Computed values

Calculations on CdHgZn2S4 (R3m) with DFT-HSE06 yield an a of 3.994 Å, a lattice constant c of 39.52 Å, a density ρ of 5.221 g cm⁻³ and a mean distance to the closest neighbouring atom of 2.401 Å.

Calculations on orthorhombic Ca2SnSe3 (Immm, #71) with DFT-r2SCAN yield an a of 4.222 Å, a unit cell dimension b of 5.972 Å, a lattice constant c of 12.75 Å, a density ρ of 4.502 g cm⁻³, a mean distance to the closest neighbouring atom of 2.975 Å and a mean separation ⟨d⟩ between selenium and its 6 closest neighbors of 2.992 Å.